## Sr4Mg3 [No. 139], (110) slab, 8.6 Å film
HSE06 results
D(E) averaged from about 0.2 eV below to about 0.2 eV above E_F: 0.763 states/eV per atom

## Mg4La2PtAg [No. 38], (110) slab, 7.8 Å film
HSEsol results
D(E) averaged from about 0.2 eV below to about 0.2 eV above E_F: 0.578 states/eV per atom

## Mg2Pt4Pd2B [I4/mmm], (101) surface, 18.6 Å film
r²SCAN results
D(E) averaged from about 0.2 eV below to about 0.2 eV above E_F: 0.446 states/eV per atom

## PdNi3 [No. 12], (010) slab, 3.9 Å film
HSE06 results
remark: doubtful: the cells may be in different spin or electronic states, so their differences needn't come from the stated change
D(E) averaged from about 0.2 eV below to about 0.2 eV above E_F: 0.260 states/eV per atom
near-E_F spin polarization: -3.32 %
highest spin moment of any atom: 1.352 μ_B

## Cu2Sn3 [No. 194], (0001) slab, 6.3 Å film
HSE06 results
D(E) averaged from about 0.2 eV below to about 0.2 eV above E_F: 0.540 states/eV per atom

## GaSb [I-4m2]
HSE06 results
D(E) averaged from about 0.2 eV below to about 0.2 eV above E_F: 0.332 states/eV per atom
average v_F: 13.98 10⁵ m/s

## BaSrIn [F-43m]
HSE06 results
D(E) averaged from about 0.2 eV below to about 0.2 eV above E_F: 1.312 states/eV per atom
average v_F: 2.122 10⁵ m/s

## NiAuIn4 [P4/mmm], (101) surface, 14.6 Å film
r²SCAN+rVV10 results
D(E) averaged from about 0.2 eV below to about 0.2 eV above E_F: 0.422 states/eV per atom

## BaAg2Zn2 [No. 139], (100) slab, 7.1 Å film
r²SCAN results
remark: doubtful
D(E) averaged from about 0.2 eV below to about 0.2 eV above E_F: 0.395 states/eV per atom

## NaO3 [No. 44], (110) slab, 13.4 Å film
HISS results
remark: doubtful: the cells may differ in a second way, such as a distortion that only some of them made, so their differences needn't come from the stated change
D(E) averaged from about 0.2 eV below to about 0.2 eV above E_F: 0.265 states/eV per atom

## YPd2Sn2 [No. 129], (100) slab, 8.8 Å film
r²SCAN results
D(E) averaged from about 0.2 eV below to about 0.2 eV above E_F: 0.521 states/eV per atom

## MgScPtAu [No. 216], (110) slab, 4.6 Å film
MS0 results
remark: doubtful
D(E) averaged from about 0.2 eV below to about 0.2 eV above E_F: 0.627 states/eV per atom

## Zr3Ta2C5 [No. 12], (100) slab, 18.7 Å film
AM05 results
D(E) averaged from about 0.2 eV below to about 0.2 eV above E_F: 0.379 states/eV per atom

## Sc4Ag2ZnGa [No. 166], (11-20) slab, 11.8 Å film
SOGGA results
D(E) averaged from about 0.2 eV below to about 0.2 eV above E_F: 1.000 states/eV per atom

## W2RuNi2Si4 [P3m1], (11-20) surface, 5.9 Å film
HISS results
D(E) averaged from about 0.2 eV below to about 0.2 eV above E_F: 0.308 states/eV per atom

## MoPt3 [Pmmm], (110) surface, 9.0 Å film
HSE06 results
D(E) averaged from about 0.2 eV below to about 0.2 eV above E_F: 0.646 states/eV per atom

## La2Pt6Zn, film with its surfaces parallel to the (0001) planes, about 12 Å thick (on the ordered crystal's own axes), with Ni for the outermost Pt
PBEsol results
D(E) averaged from about 0.2 eV below to about 0.2 eV above E_F: 0.387 states/eV per atom

## WMo2Cr [No. 123], (110) slab, 4.3 Å film
HSE06 results
D(E) averaged from about 0.2 eV below to about 0.2 eV above E_F: 0.757 states/eV per atom

## MgHfZn2 [No. 225], (110) slab, 9.1 Å film
PBEsol results
remark: doubtful
D(E) averaged from about 0.2 eV below to about 0.2 eV above E_F: 0.614 states/eV per atom

## Y3PtIn3Sn2 [No. 189], (10-10) slab, 19.5 Å film
HSE06 results
D(E) averaged from about 0.2 eV below to about 0.2 eV above E_F: 0.321 states/eV per atom

## SrNi2P2 [I4/mmm], (100) surface, 15.6 Å film
LDA results
D(E) averaged from about 0.2 eV below to about 0.2 eV above E_F: 0.659 states/eV per atom

## V8Al [No. 139], (110) slab, 12.6 Å film
PBEsol results
D(E) averaged from about 0.2 eV below to about 0.2 eV above E_F: 1.539 states/eV per atom

## Fe3Pt2Ni [No. 123], (110) slab, 11.2 Å film
HISS results
D(E) averaged from about 0.2 eV below to about 0.2 eV above E_F: 0.259 states/eV per atom
near-E_F spin polarization: -10.64 %
highest spin moment of any atom: 3.585 μ_B

## ScGeTe [P4/nmm], (100) surface, 13.4 Å film
AM05 results
D(E) averaged from about 0.2 eV below to about 0.2 eV above E_F: 0.552 states/eV per atom